First-principles data

hybrid DFT (HSE06) predicts that an Al₆P₅Sb(100) slab in C2 (film 11.8 angstroms in thickness) has a surface energy σ of 0.96 J/m².
PET-OMat-S (machine-learned potential) gives a MnAu₃(100) slab in I4/mmm (film 8.0 angstroms in thickness) a surface energy σ of 1.00 J/m².
hybrid DFT (HSE06) gives a Sc₄Rh₂Ga(0001) slab in R-3m (film 7.3 angstroms in thickness) (remark: doubtful: it includes the strain energy of another functional's geometry) a surface energy σ of 1.09 J/m².
HISS predicts that a NaLi₂LaP₂(11-20) slab in P-3m1 (film 10.7 angstroms in thickness) has a surface energy σ of 0.96 J/m².
mBEEF gives an Ir₂PdSi₂(100) slab in P4/mbm (film 17.5 angstroms in thickness) (remark: doubtful: it includes the strain energy of another functional's geometry) a surface energy σ of 2.19 J/m².
r2SCAN+SOC predicts that the (001) surface of Ta2Mo2C3 in C2/m (5.2 Å film) has a surface energy σ of 2.31 J/m².
DFT (r2SCAN) gives a BaRhB(101) slab in P4/nmm (film 10.8 angstroms in thickness) a surface energy σ of 0.91 J/m².
hybrid DFT (HSE06) predicts that a layered perovskite Sr₂RuO₄(100) slab in I4/mmm (film 7.7 angstroms in thickness) (remark: doubtful: it includes the strain energy of another functional's geometry) has a surface energy σ of 1.05 J/m².